Simulation summary

Calculations on monoclinic F$_{4}$Ni (#12) with r2SCAN+U+rVV10 yield a V$_{zz}$ at the Ni nucleus of 0.26 ×10²¹ V/m², a η of the EFG at Ni of 0.29, an unsigned quadrupole coupling constant (QCC) of Ni of 1.03 MHz and a Ni NQR frequency ν$_{NQR}$ (highest line) of 0.523 MHz. With r²SCAN, we obtain for BaSn3Ge (Cm) a Ba 5d partial density of states at the Fermi level per eV per Ba atom of 0.32, a Sn 5s partial density of states at the Fermi level per eV per Sn atom of 0.067, a Sn 5p partial density of states at the Fermi level per eV per Sn atom of 0.29, a Ge 4s partial density of states at the Fermi level per eV per Ge atom of 0.072 and a Ge 4p partial density of states at the Fermi level per eV per Ge atom of 0.23. Calculations on orthorhombic IrPtRh$_{14}$ (#38) with r²SCAN yield a resistivity × MFP, worst axis of 5.45 ×10⁻¹⁶ Ω m². With r²SCAN, we obtain for HfZrP2 (P63mc) a C$_{abs}$/V of a small sphere in water (400–700 nm) of 18 μm²/μm³ and a C$_{abs}$/V of a small sphere in water (700–1350 nm) of 5.2 μm²/μm³. With r²SCAN, we obtain for monoclinic F$_{7}$NpRb$_{2}$ (#15) a CBM effective mass of 25.00 mₑ. With r²SCAN, we obtain for clathrate-I Au$_{3}$Ba$_{4}$Si$_{20}$ an elastic shear modulus of 44.4 GPa, an E of 114 GPa, a Poisson's ratio ν of 0.28, a mass density of 4.94 g/cm^3, a B of 85.2 GPa and a Ranganathan–Ostoja-Starzewski anisotropy index of 0.03. With r²SCAN, we obtain for hexagonal Ca$_{2}$Ga$_{3}$Ni (#194) a wavelength of the dip in R(λ) of 500 nm and a R at the reflectance dip of 51 %. With r2SCAN+rVV10, we obtain for orthorhombic Ga$_{2}$Se$_{4}$Sr (#66) a CBM effective mass of 0.37 mₑ. Calculations on monoclinic Ba$_{2}$BiInSb (#11) with r2SCAN+rVV10 yield a CIE 1976 lightness of 69, a CIELAB red-green coordinate a* of -1, a CIE b* of -4 and a CIELAB chroma C* of 4. Calculations on cubic MgRu$_{2}$Sn (#225) with r²SCAN yield a Ru 4d PDOS per atom integrated over occupied states of 7.8, an E$_{F}$-referenced center of mass of the occupied Ru 4d partial DOS of -1.69 eV, a Sn 5s PDOS per atom integrated over occupied states of 1.3, an E$_{F}$-referenced center of mass of the occupied Sn 5s partial DOS of -8.19 eV, a Sn 5p PDOS per atom integrated over occupied states of 2.8 and an E$_{F}$-referenced center of mass of the occupied Sn 5p partial DOS of -3.67 eV. With r2SCAN+rVV10, we obtain for trigonal CNbSe$_{2}$Ta (#156) a plasma frequency ω$_{p}$ of 3.15 eV, an RMS Fermi velocity of 6.14 ×10⁵ m/s, a resistivity–mean free path product (ρλ) of 31.6 ×10⁻¹⁶ Ω m², a minimum plasma energy ħω_p of 0.76 eV, a largest principal value of ω$_{p}$ of 3.82 eV and a product of bulk resistivity and mean free path (ρ$_{0λ}$) along the optimal axis of 21.6 ×10⁻¹⁶ Ω m². Calculations on orthorhombic AlOSc$_{3}$ (#65) with r²SCAN yield an average partial charge on scandium by Bader partitioning of 1.22 e, an average partial charge on aluminum by Bader partitioning of -2.06 e and an average partial charge on oxygen by Bader partitioning of -1.59 e. Calculations on monoclinic Al$_{2}$Ca$_{3}$Ge$_{4}$ (#12) with r²SCAN yield an atomic volume of 22 A^3/atom. With r²SCAN, we obtain for tetragonal Al$_{3}$Sc$_{5}$ (#139) a ⟨V$_{Bader}$⟩(Sc) of 14.7 Å³ and a ⟨V$_{Bader}$⟩(Al) of 30.7 Å³. Calculations on tetragonal BaBi$_{2}$Sc$_{2}$ (#139) with r2SCAN+rVV10 yield a V$_{zz}$ at the Ba nucleus of -3.11 ×10²¹ V/m², a η of the EFG at Ba of 0.00, an unsigned quadrupole coupling constant (QCC) of Ba of 17.8 MHz, a Ba NQR frequency ν$_{NQR}$ (highest line) of 8.88 MHz, a V$_{zz}$ at the Sc nucleus of 2.38 ×10²¹ V/m² and a η of the EFG at Sc of 0.00. Calculations on monoclinic Ba$_{2}$CuF$_{7}$ (#15) with r²SCAN yield a 44 component of the elastic stiffness tensor in Voigt notation of 19.6 GPa, a 55 component of the elastic stiffness tensor in Voigt notation of 16.2 GPa, a 66 component of the elastic stiffness tensor in Voigt notation of 29.0 GPa, a 15 component of the elastic stiffness tensor in Voigt notation of 8.5 GPa, a 25 component of the elastic stiffness tensor in Voigt notation of -0.6 GPa and a 35 component of the elastic stiffness tensor in Voigt notation of -7.6 GPa.